{"formula": "Mo", "sg": "No. 229", "case": "Sn impurity on the (110) surface, stepped (5 4 -1) surface without reconstruction, 11.5 Å terraces, steps parallel to [1-11], one first-layer Mo at the bottom of the step replaced by Sn every 8.1 Å along the step", "xc": "DFT-PBEsol", "height relative to the unrelaxed step edge [angstrom]": -1.68, "lateral position relative to the bulk-terminated step edge (lower-terrace side positive) [angstrom]": 1.61, "nearest Sn–Mo separation [angstrom]": 2.73}
{"formula": "slab of Pca2_1 Hf0.5Zr0.5O2(111) in contact on both sides with the N face of short-circuited VN(111) electrodes", "case": "thickness: 6 cation planes, alloy: ordered, electrodes: VN (B1) strained to the film, model: abrupt single-domain, P reference: cubic fluorite", "xc": "PBEsol on r²SCAN+rVV10 geometries", "remark": "the same calculation in HSE06 missed its lab check; the electrode is strained by up to 6.9%; an electrode reconstructed", "φ_Bn at the interface where P points from the electrode into the film [eV]": 1.40, "Φ_n (P pointing toward the interface) [eV]": 1.29, "Φ_p (P pointing away from the interface) [eV]": 2.61, "hole barrier Φ_h at the interface with positive bound polarization charge [eV]": 2.72}
{"formula": "Bi-substituted 4H-SiC (P63mc, dopant concentration 7.6×10²⁰ cm⁻³, 1.56% of Si positions)", "case": "periodic array of neutral dopants, site beside 4 C (quasi-cubic), at the undoped r2SCAN lattice, site symmetry 3m", "xc": "DFT (r2SCAN)", "remark": "not checked against measurements; another form is close in energy, and other methods may prefer it", "mean nearest-neighbour distance of bismuth [angstrom]": 2.188, "distance from Bi to its closest neighboring atom [angstrom]": 2.184, "longest Bi nearest-neighbor bond length [angstrom]": 2.199, "magnitude of the Bi off-centring from the lattice site [angstrom]": 0.03, "average first-nearest-neighbor (1NN) distance at the host site prior to substitution [angstrom]": 1.885, "mean lattice strain Δa/a on cell relaxation [%]": 0.371}
{"formula": "OsAl", "sg": "Pm-3m", "case": "Cl trapped at a vacancy of Al, Cl next to 4 Al and 3 Os, one Os atom moved from its own site to a site of Al", "xc": "RPBE on rescaled r²SCAN geometries", "remark": "not checked against measurements; the lone vacancy reconstructs, with one Os atom moved from its own site to a site of Al", "ZPE-uncorrected E_bind(Cl_i–vacancy) with attraction taken as positive [eV]": 4.35, "Cl–vacancy binding energy (relative to interstitial Cl, positive for attraction, with r2SCAN ZPE correction) [eV]": 4.38}
{"formula": "clean W(110)", "case": "reaction Ru(tmm)(CO)3 → C7H5O3Ru* + H* (by C-H scission; Ru(tmm)(CO)3 = tricarbonyl(trimethylenemethane)ruthenium) at a full inhibitor layer of pyridine (bound by pyridine → C5H4N* + ½ H2; 4.7 per nm²), less one molecule per cell,, 1.48 nm² supercell", "xc": "r²SCAN+rVV10", "remark": "not checked against measurements; the inhibitors move aside, over an unknown barrier; the top may be a constrained point on the way into the layer", "transition-state level, with the zero of energy at the separated reactants [eV]": 0.13, "E_TS(inhibited) − E_TS(uninhibited), each at its best site [eV]": 5.91}
{"formula": "TaN", "sg": "P-6m2", "case": "free-standing 0.57 nm diameter [10-10] nanowire, 12 atoms per repeat, as Ta6N6", "xc": "DFT (r2SCAN)", "fraction of bulk bonds broken in the ideal cut (bond cutoff 2.67 Å) [%]": 39, "proportion of under-coordinated atoms in the unrelaxed, as-cut geometry [%]": 92}
{"formula": "substrate-free Hf0.5Zr0.5O2 film 6 cation layers thick, cut parallel to the (110) plane of the tetragonal P42/nmc crystal", "case": "cations ordered in alternating Hf and Zr planes, 3 H2O added to each face of the 26 Å² surface cell, Miller indices for a 3.6 × 3.6 × 5.2 Å cell", "xc": "one-shot HSE06 on r²SCAN+rVV10 orbitals and geometries", "remark": "not checked against measurements; some molecules are loosely bound and turn easily; sensitive to the arrangement of H; the k-mesh can miss a band edge", "IP (surface with the higher vacuum level) [eV]": 7.02, "ionisation energy I measured to the lower of the slab's two vacuum levels [eV]": 6.70, "EA (higher-vacuum-level surface) [eV]": 0.91, "χ (surface with lower E_vac) [eV]": 0.59, "calculated electronic band gap (counting any surface states) [eV]": 6.11}
{"formula": "amorphous-phase Ga2O3", "case": "O atom (bonded to 3 Ga; 2.75 Å from the defect) at an O vacancy holding one H (charge -1; as H on metal; the missing O was bonded to 3 Ga; nearest metals Ga at 1.6 Å, Ga at 1.9 Å, Ga at 2.4 Å, Ga at 3.2 Å and Ga at 3.5 Å)", "xc": "DFT (r2SCAN)", "remark": "such values missed their lab check; a learned potential made the glass; metals trap two of the electrons, and in HSE06 such forms are almost never as stable as charge +1; the sign means little, as η is near 1", "¹⁷O quadrupole coupling C_Q (eQV_zz/h) [MHz]": -3.22, "quadrupolar asymmetry": 0.96}
{"formula": "amorphous-phase InGaZnO4", "case": "Zn atom (with a share of the trapped electrons; neighbours O at 2.07, 2.09 and 2.11 Å; nearest metal Zn at 2.79 Å; 1.62 Å from the defect) at an O vacancy (charge 0; the missing O was bonded to 1 In and 3 Zn; nearest metals Zn at 1.6 Å, In at 1.7 Å, Zn at 1.8 Å, Zn at 2.8 Å and Zn at 3.3 Å)", "xc": "DFT (r2SCAN)", "remark": "such values missed their lab check; a learned potential made the glass; includes a lasting rearrangement of the glass", "⁶⁷Zn quadrupolar coupling constant C_Q [MHz]": -13.2, "quadrupolar asymmetry": 0.33}
{"formula": "gas-phase reaction H2O + Si(OCH3)(OSiH3)3 → Si(OH)(OSiH3)3 + CH3OH", "case": "second reactant: a molecular model of a methoxy group; surface modeled: silica", "xc": "r²SCAN-D4//ωB97X-D3(BJ)", "remark": "not checked against measurements", "298 K reaction enthalpy [kJ mol⁻¹]": 4.7}
{"formula": "TiBr4* + SiI3* → TiBr3* + SiBrI3* step on the (111) surface of C54-phase TiSi2 with Si termination", "xc": "harmonic transition-state theory on RPBE//rev-vdW-DF2", "remark": "further bonds break past the saddle", "lg(k_f/s⁻¹) at 200 °C, site-normalised, unit coverages": 3.3, "lg(k_f/s⁻¹) at 300 °C, site-normalised, unit coverages": 4.9, "lg(k_f/s⁻¹) at 400 °C, site-normalised, unit coverages": 6.1, "log10 of the reverse reaction rate per site in s⁻¹ at unit coverages and 300 °C": 9.9}
{"formula": "interstitial N in a stack of monoclinic HfO2(001) sandwiched between TaN(001) electrodes", "case": "at interface 1, 2.2 Å away from the last atomic plane of the electrode, 7.5×10¹³ cm⁻²", "xc": "DFT-PBEsol", "remark": "one site in one model; includes another atom's leaving its site; includes a wider rearrangement of the stack; another form of the defect shifts it differently; only its sign was checked against measurements", "electron barrier shift (positive for an increase in effective work function) [eV]": 0.02}